Relaxed structures from a DFT study of Al on Y's site next to N on O's site in Y2O3 (Ia-3); on the Y site with 6 O at 2.25 to 2.33 Å

They can include metastable forms, forms that only their symmetry keeps from distorting, and reference structures, such as a clean host or a free molecule. Many lattices were held, and may come from another functional. Learned potentials proposed many of the starting structures, and made any amorphous part.

A supercell with the defect (1 Al, 1 N, 95 O and 63 Y atoms, charge +3), relaxed in r2SCAN:
160
Lattice="0 -10.6089 -10.6089 -10.6089 10.6089 0 10.6089 0 -10.6089" pbc="T T T"
Y -0.045 -0.004 -21.136
O 6.793 -6.69 -20.184
O 9.575 -9.116 -19.822
O 1.373 -1.062 -19.72
Y 7.611 -5.307 -18.576
Y -2.3 0.009 -18.553
Y 5.298 -2.663 -18.221
Y 0.003 2.669 -18.191
O 9.225 -6.328 -17.38
O 3.92 -4.286 -17.402
O 1.364 1.048 -17.398
O 6.349 -6.815 -17.29
O 1.043 -3.838 -17.281
O -1.057 -1.501 -17.28
O 3.806 -1.396 -16.956
O 6.777 -3.951 -16.946
O -1.523 1.378 -16.925
Y 7.964 -7.598 -15.919
Y 5.291 -5.322 -15.946
Y 2.648 -3.011 -15.903
Y -2.633 -2.345 -15.9
Y -0.001 -0.008 -15.894
Y 5.295 -0.002 -15.909
Y 2.65 2.318 -15.901
O -1.492 -3.972 -14.87
O 9.145 -3.879 -14.852
O 1.483 -1.395 -14.869
O 3.835 -6.891 -14.807
O -3.997 1.408 -14.848
O -4.289 -1.475 -14.559
O 4.256 -3.888 -14.535
O 6.352 -1.506 -14.534
O 1.036 1.489 -14.536
O -1.039 3.845 -14.539
O 6.717 -6.288 -14.408
O 1.38 -4.294 -14.407
O -1.405 -1.061 -14.408
O 3.925 1.052 -14.417
Y 0 -2.666 -13.598
Y 5.456 -7.777 -13.509
Y -2.301 -5.331 -13.254
Y -3.023 0.005 -13.261
Y 2.308 -0.002 -13.265
Y 7.609 -0.003 -13.263
Y -2.268 5.353 -13.253
Y 2.987 -5.332 -13.244
Y 0.004 -7.991 -12.876
Y 5.301 -2.67 -12.925
Y -5.318 -2.637 -12.929
Y 0.002 2.66 -12.929
Al -8.335 -0.134 -12.559
O 1.388 -6.423 -12.089
O 6.699 -4.263 -12.089
O -3.933 -4.25 -12.143
O 3.927 -1.057 -12.112
O -6.786 -0.846 -12.132
O -1.399 1.062 -12.129
O 1.378 4.29 -12.127
O -1.045 -3.844 -11.99
O 1.034 -1.497 -11.997
O -4.262 1.51 -11.977
O 6.358 1.49 -11.989
O 4.257 3.84 -11.999
O -0.998 6.875 -11.989
O 4.28 -6.774 -11.945
O 1.625 -9.338 -11.699
O -1.462 -6.733 -11.669
O 3.8 -3.94 -11.664
O -3.869 -1.368 -11.669
O 6.797 -1.382 -11.656
O 1.487 1.385 -11.659
O -1.492 3.958 -11.655
Y 2.684 -7.606 -10.569
Y 0.002 -5.321 -10.605
Y -2.663 -3.003 -10.63
Y 2.643 -2.317 -10.63
Y -5.302 0.038 -10.578
Y -0.011 0 -10.64
Y 5.298 -0.01 -10.619
Y -2.644 2.335 -10.609
Y 7.943 2.298 -10.603
Y 2.655 2.998 -10.628
Y -5.302 5.331 -10.579
Y 0.006 5.31 -10.614
Y -2.658 7.623 -10.602
Y -7.939 -2.356 -10.522
O 1.486 -3.942 -9.575
O -1.51 -1.386 -9.6
O 3.809 1.379 -9.554
O -3.814 3.936 -9.556
O 1.5 6.682 -9.553
O -1.487 9.237 -9.554
O -6.805 1.379 -9.541
O -1.063 1.486 -9.256
O 1.041 3.821 -9.251
O 1.049 -6.817 -9.219
O -4.262 -3.814 -9.239
O -6.346 -1.499 -9.244
O 4.25 -1.5 -9.241
O -4.248 6.806 -9.229
O -1.386 -4.278 -9.136
O 1.363 -1.049 -9.133
O 6.682 1.035 -9.104
O -3.941 1.061 -9.125
O -6.685 4.27 -9.098
O 3.93 4.262 -9.124
O -1.371 6.351 -9.122
Y -0.006 -2.666 -8.339
Y -5.305 2.665 -8.277
Y 5.305 2.651 -8.309
Y -0.01 7.938 -8.268
Y -2.357 -0.022 -8.018
Y 2.974 -0.018 -7.998
Y -2.985 5.304 -7.953
Y 2.312 5.297 -7.967
Y 2.302 -5.299 -7.95
Y -7.622 0.004 -7.927
Y -0.039 2.667 -7.676
Y -5.303 7.93 -7.644
O -3.939 -1.059 -6.808
O 1.331 1.052 -6.843
O -1.373 4.256 -6.794
O -6.688 6.363 -6.784
O -3.92 9.556 -6.807
O 1.06 -3.762 -6.678
O -1.073 -1.514 -6.718
O -6.354 1.49 -6.672
O -4.258 3.818 -6.675
O 4.247 1.479 -6.631
O 3.834 -1.372 -6.376
O -1.538 1.373 -6.404
O 1.502 3.9 -6.363
O -3.813 6.686 -6.356
O -9.125 3.952 -6.329
Y -0.138 -0.004 -5.456
Y 2.606 2.307 -5.427
Y -5.228 10.532 -5.429
Y 0.007 -5.264 -5.301
Y -2.685 -2.326 -5.312
Y -2.666 2.986 -5.309
Y -5.289 5.302 -5.296
Y 0.003 5.288 -5.299
Y -7.895 7.631 -5.342
O 1.657 -1.032 -4.323
O -3.808 1.367 -4.262
O -6.801 3.948 -4.256
O -1.352 -1.018 -3.856
O 1.158 1.296 -3.944
O -0.962 3.697 -3.934
O -6.335 6.817 -3.938
N 2.225 0.24 -3.82
O -3.902 4.247 -3.816
O -9.213 6.514 -3.813
Y -0.02 -2.6 -2.973
Y -5.308 2.654 -2.995
Y -7.615 5.332 -2.662
O -1.346 1.009 -1.468
O -9.462 9.204 -1.415
O -6.785 6.737 -1.055
Y -5.3 5.304 -0.011
